Within DFT-PBEsol, the (100) surface of FeB-type HfSi (Pnma) (6.8 Å film) (remark: doubtful) is found to have an electronic DOS in a window of about ±0.2 eV centered on the Fermi energy of 0.479 states/eV per atom.
MoCrSi2 (P2_1, monoclinic) was studied in DFT (LDA), where its electronic DOS in a window of about ±0.2 eV centered on the Fermi energy equals 0.783 states/eV per atom, its spin polarisation in the vicinity of the Fermi level equals 14.93 % and its maximum atom-resolved spin moment equals 1.073 Bohr magnetons.
Within DFT (LDA), WSiC2 (P6_3mc, hexagonal) is found to have an electronic DOS in a window of about ±0.2 eV centered on the Fermi energy of 0.475 states/eV per atom.
Within DFT-r2SCAN, tetragonal molybdenum disilicide is found to have an electronic DOS in a window of about ±0.2 eV centered on the Fermi energy of 0.071 states/eV per atom.
Within r2SCAN+D3(BJ), Ag3Sn (Pmmn, orthorhombic) is found to have an electronic DOS in a window of about ±0.2 eV centered on the Fermi energy of 0.254 states/eV per atom.
Within LDA (VWN), the B2 MnPd(1 1 0) surface (Pm-3m, cubic) (17.4 Å film) (remark: not the ground state) is found to have an electronic DOS in a window of about ±0.2 eV centered on the Fermi energy of 0.545 states/eV per atom, a spin polarisation in the vicinity of the Fermi level of -42.78 % and a maximum atom-resolved spin moment of 3.970 Bohr magnetons.
Within PW91, the TiPdSi2(0 1 0) surface (P2_1/m, monoclinic) (5.3 Å film) is found to have an electronic DOS in a window of about ±0.2 eV centered on the Fermi energy of 0.688 states/eV per atom.
the NdRh2Si2(1 0 0) surface (I4/mmm, tetragonal) (8.1 Å film) was studied in optB88-vdW (remark: doubtful), where its electronic DOS in a window of about ±0.2 eV centered on the Fermi energy equals 0.622 states/eV per atom.
the beta-LiPb(1 1 0) surface (7.4 Å film) was studied in PBE+D3, where its electronic DOS in a window of about ±0.2 eV centered on the Fermi energy equals 0.340 states/eV per atom.
Within r2SCAN+SOC, a (10-11) film of ThCu2 (about 10 Å thick, with Zn for the outermost Cu) is found to have an electronic DOS in a window of about ±0.2 eV centered on the Fermi energy of 0.658 states/eV per atom.
Within DFT-r2SCAN, the ThNi2P2(1 0 0) surface (P4/nmm, tetragonal) (10.2 Å film) is found to have an electronic DOS in a window of about ±0.2 eV centered on the Fermi energy of 0.505 states/eV per atom.
the TiCoCuAl(1 1 0) surface (P4mm, tetragonal) (9.9 Å film) was studied in RPBE, where its electronic DOS in a window of about ±0.2 eV centered on the Fermi energy equals 0.804 states/eV per atom.